Computed values

## gaseous CrCl, name: chromium monochloride
binary-encounter-Bethe (BEB) theory on Hartree-Fock orbitals with an ωB97M-V threshold results
remark: not checked against measurements; Hartree-Fock's electronic state may differ from DFT's
Maxwellian electron-impact ionization rate coefficient at T_e = 2 eV: 3.8e-16 m³/s
Maxwellian electron-impact ionization rate coefficient at T_e = 3 eV: 2.5e-15 m³/s
Maxwellian electron-impact ionization rate coefficient at T_e = 5 eV: 1.4e-14 m³/s
Maxwellian electron-impact ionization rate coefficient at T_e = 10 eV: 6e-14 m³/s

## gaseous BiPh3, name: triphenylbismuth
binary-encounter-Bethe (BEB) theory on Hartree-Fock orbitals with an ωB97M-V threshold results
remark: not checked against measurements
Maxwellian electron-impact ionization rate coefficient at T_e = 2 eV: 2e-15 m³/s
Maxwellian electron-impact ionization rate coefficient at T_e = 3 eV: 1.3e-14 m³/s
Maxwellian electron-impact ionization rate coefficient at T_e = 5 eV: 6.9e-14 m³/s
Maxwellian electron-impact ionization rate coefficient at T_e = 10 eV: 3.2e-13 m³/s

## gaseous BaH2, name: barium dihydride
binary-encounter-Bethe (BEB) theory on Hartree-Fock orbitals with an ωB97M-V threshold results
remark: not checked against measurements; too low, as an outer core shell is left out
Maxwellian electron-impact ionization rate coefficient at T_e = 2 eV: 1.9e-15 m³/s
Maxwellian electron-impact ionization rate coefficient at T_e = 3 eV: 8.7e-15 m³/s
Maxwellian electron-impact ionization rate coefficient at T_e = 5 eV: 3.3e-14 m³/s
Maxwellian electron-impact ionization rate coefficient at T_e = 10 eV: 9.9e-14 m³/s

## gaseous c-C5H10, name: cyclopentane
binary-encounter-Bethe (BEB) theory on Hartree-Fock orbitals with an ωB97M-V threshold results
remark: not checked against measurements
Maxwellian electron-impact ionization rate coefficient at T_e = 2 eV: 1.7e-16 m³/s
Maxwellian electron-impact ionization rate coefficient at T_e = 3 eV: 1.8e-15 m³/s
Maxwellian electron-impact ionization rate coefficient at T_e = 5 eV: 1.4e-14 m³/s
Maxwellian electron-impact ionization rate coefficient at T_e = 10 eV: 8.1e-14 m³/s

## gaseous Hf(SiCl3)Cl3, name: trichloro(trichlorosilyl)hafnium
binary-encounter-Bethe (BEB) theory on Hartree-Fock orbitals with an ωB97M-V threshold results
remark: not checked against measurements; Hartree-Fock's electronic state may differ from DFT's
Maxwellian electron-impact ionization rate coefficient at T_e = 2 eV: 3.4e-16 m³/s
Maxwellian electron-impact ionization rate coefficient at T_e = 3 eV: 3.5e-15 m³/s
Maxwellian electron-impact ionization rate coefficient at T_e = 5 eV: 2.7e-14 m³/s
Maxwellian electron-impact ionization rate coefficient at T_e = 10 eV: 1.6e-13 m³/s

## gaseous Ga(C5Me5)Me2, name: dimethyl(pentamethylcyclopentadienyl)gallium
binary-encounter-Bethe (BEB) theory on Hartree-Fock orbitals with an ωB97M-V threshold results
remark: not checked against measurements
Maxwellian electron-impact ionization rate coefficient at T_e = 2 eV: 1.7e-15 m³/s
Maxwellian electron-impact ionization rate coefficient at T_e = 3 eV: 9.5e-15 m³/s
Maxwellian electron-impact ionization rate coefficient at T_e = 5 eV: 5e-14 m³/s
Maxwellian electron-impact ionization rate coefficient at T_e = 10 eV: 2.4e-13 m³/s

## gaseous SnH3(OSiMe3), name: trihydrido(trimethylsiloxo)tin
binary-encounter-Bethe (BEB) theory on Hartree-Fock orbitals with an ωB97M-V threshold results
remark: not checked against measurements
Maxwellian electron-impact ionization rate coefficient at T_e = 2 eV: 3e-16 m³/s
Maxwellian electron-impact ionization rate coefficient at T_e = 3 eV: 2.9e-15 m³/s
Maxwellian electron-impact ionization rate coefficient at T_e = 5 eV: 2.1e-14 m³/s
Maxwellian electron-impact ionization rate coefficient at T_e = 10 eV: 1.2e-13 m³/s

## gaseous SiEtCl, name: chloro(ethyl)silicon
binary-encounter-Bethe (BEB) theory on Hartree-Fock orbitals with an ωB97M-V threshold results
remark: not checked against measurements
Maxwellian electron-impact ionization rate coefficient at T_e = 2 eV: 4.5e-16 m³/s
Maxwellian electron-impact ionization rate coefficient at T_e = 3 eV: 3.1e-15 m³/s
Maxwellian electron-impact ionization rate coefficient at T_e = 5 eV: 1.8e-14 m³/s
Maxwellian electron-impact ionization rate coefficient at T_e = 10 eV: 9e-14 m³/s

## gaseous COBr, name: bromooxocarbon
binary-encounter-Bethe (BEB) theory on Hartree-Fock orbitals with an ωB97M-V threshold results
remark: not checked against measurements
Maxwellian electron-impact ionization rate coefficient at T_e = 2 eV: 1.3e-16 m³/s
Maxwellian electron-impact ionization rate coefficient at T_e = 3 eV: 1.2e-15 m³/s
Maxwellian electron-impact ionization rate coefficient at T_e = 5 eV: 8.2e-15 m³/s
Maxwellian electron-impact ionization rate coefficient at T_e = 10 eV: 4.4e-14 m³/s

## gaseous Ti(NMe2)2(OH), name: bis(dimethylamido)(hydroxo)titanium
binary-encounter-Bethe (BEB) theory on Hartree-Fock orbitals with an ωB97M-V threshold results
remark: not checked against measurements; Hartree-Fock's electronic state may differ from DFT's
Maxwellian electron-impact ionization rate coefficient at T_e = 2 eV: 1e-15 m³/s
Maxwellian electron-impact ionization rate coefficient at T_e = 3 eV: 5.6e-15 m³/s
Maxwellian electron-impact ionization rate coefficient at T_e = 5 eV: 3e-14 m³/s
Maxwellian electron-impact ionization rate coefficient at T_e = 10 eV: 1.4e-13 m³/s

## gaseous ZrCl2(OiPr), name: dichloro(isopropoxo)zirconium
binary-encounter-Bethe (BEB) theory on Hartree-Fock orbitals with an ωB97M-V threshold results
remark: not checked against measurements; Hartree-Fock's electronic state may differ from DFT's
Maxwellian electron-impact ionization rate coefficient at T_e = 2 eV: 5.8e-16 m³/s
Maxwellian electron-impact ionization rate coefficient at T_e = 3 eV: 3.9e-15 m³/s
Maxwellian electron-impact ionization rate coefficient at T_e = 5 eV: 2.5e-14 m³/s
Maxwellian electron-impact ionization rate coefficient at T_e = 10 eV: 1.3e-13 m³/s

## gaseous Rh(SiH3)(CO)2, name: dicarbonyl(silyl)rhodium
binary-encounter-Bethe (BEB) theory on Hartree-Fock orbitals with an ωB97M-V threshold results
remark: not checked against measurements; Hartree-Fock's electronic state may differ from DFT's
Maxwellian electron-impact ionization rate coefficient at T_e = 2 eV: 5.5e-16 m³/s
Maxwellian electron-impact ionization rate coefficient at T_e = 3 eV: 3.7e-15 m³/s
Maxwellian electron-impact ionization rate coefficient at T_e = 5 eV: 2.1e-14 m³/s
Maxwellian electron-impact ionization rate coefficient at T_e = 10 eV: 1e-13 m³/s

## gaseous GeMe3(OCH2CF3), name: trimethyl(2,2,2-trifluoroethoxy)germane
binary-encounter-Bethe (BEB) theory on Hartree-Fock orbitals with an ωB97M-V threshold results
remark: not checked against measurements
Maxwellian electron-impact ionization rate coefficient at T_e = 2 eV: 2.2e-16 m³/s
Maxwellian electron-impact ionization rate coefficient at T_e = 3 eV: 2.1e-15 m³/s
Maxwellian electron-impact ionization rate coefficient at T_e = 5 eV: 1.7e-14 m³/s
Maxwellian electron-impact ionization rate coefficient at T_e = 10 eV: 1e-13 m³/s

## gaseous Bi(vinyl)2, name: divinylbismuth
binary-encounter-Bethe (BEB) theory on Hartree-Fock orbitals with an ωB97M-V threshold results
remark: not checked against measurements
Maxwellian electron-impact ionization rate coefficient at T_e = 2 eV: 1.1e-15 m³/s
Maxwellian electron-impact ionization rate coefficient at T_e = 3 eV: 6.1e-15 m³/s
Maxwellian electron-impact ionization rate coefficient at T_e = 5 eV: 3e-14 m³/s
Maxwellian electron-impact ionization rate coefficient at T_e = 10 eV: 1.2e-13 m³/s

## gaseous In(OiPr)3, name: triisopropoxoindium
binary-encounter-Bethe (BEB) theory on Hartree-Fock orbitals with an ωB97M-V threshold results
remark: not checked against measurements
Maxwellian electron-impact ionization rate coefficient at T_e = 2 eV: 6.5e-16 m³/s
Maxwellian electron-impact ionization rate coefficient at T_e = 3 eV: 5.3e-15 m³/s
Maxwellian electron-impact ionization rate coefficient at T_e = 5 eV: 3.6e-14 m³/s
Maxwellian electron-impact ionization rate coefficient at T_e = 10 eV: 2e-13 m³/s

## gaseous ZrO2, name: zirconium dioxide
binary-encounter-Bethe (BEB) theory on Hartree-Fock orbitals with an ωB97M-V threshold results
remark: not checked against measurements; Hartree-Fock's electronic state may differ from DFT's
Maxwellian electron-impact ionization rate coefficient at T_e = 2 eV: 2.6e-16 m³/s
Maxwellian electron-impact ionization rate coefficient at T_e = 3 eV: 2e-15 m³/s
Maxwellian electron-impact ionization rate coefficient at T_e = 5 eV: 1.2e-14 m³/s
Maxwellian electron-impact ionization rate coefficient at T_e = 10 eV: 5.8e-14 m³/s